orthorhombic As, ultrathin sheet, 4 ML / rSCAN / density of states within about 0.2 eV of the Fermi level: 0.056 states/eV per atom
tetragonal RhO2 in P42/mnm / DFT (LDA) / density of states within about 0.2 eV of the Fermi level: 0.605 states/eV per atom
(10-10)-oriented δ′-NbN surface in P63/mmc, 10.2 Å thick layer / DFT (PBEsol) / density of states within about 0.2 eV of the Fermi level: 0.525 states/eV per atom
(11-20)-oriented hexagonal BiMn surface in P63/mmc, 6.3 Å thick layer / DFT (LDA) / density of states within about 0.2 eV of the Fermi level: 0.656 states/eV per atom / spin polarisation near the Fermi level: -4.94 % / largest spin moment on one atom: 3.547 μB
corundum V2O3 in R-3c, (0001) surface, 4.7 Å film / DFT (PBEsol) / density of states within about 0.2 eV of the Fermi level: 0.752 states/eV per atom
(001)-oriented orthorhombic VNb2Si6 surface in C222, 13.0 Å thick layer / DFT (r2SCAN) / density of states within about 0.2 eV of the Fermi level: 0.649 states/eV per atom
In2Hg, thin (100)-oriented layer, about 9 Å thick, with zinc in place of the outermost mercury / DFT (PBEsol) (remark: doubtful) / density of states within about 0.2 eV of the Fermi level: 0.461 states/eV per atom
rhombohedral Al2NP in R-3m / DFT (LDA) / density of states within about 0.2 eV of the Fermi level: 0.205 states/eV per atom / mean Fermi velocity: 8.239 10⁵ m/s
rhombohedral ordered PtS0.5Te0.5 in R3m / DFT (LDA) / density of states within about 0.2 eV of the Fermi level: 0.532 states/eV per atom / mean Fermi velocity: 6.547 10⁵ m/s
hexagonal CsC8 in P6/mmm / DFT (LDA) / density of states within about 0.2 eV of the Fermi level: 0.207 states/eV per atom
(11-20)-oriented WC-type MoP surface, 6.4 Å thick layer / DFT (PBEsol) / density of states within about 0.2 eV of the Fermi level: 0.746 states/eV per atom
Zr2TaC3 in P-3m1 / DFT (PBEsol) / density of states within about 0.2 eV of the Fermi level: 0.253 states/eV per atom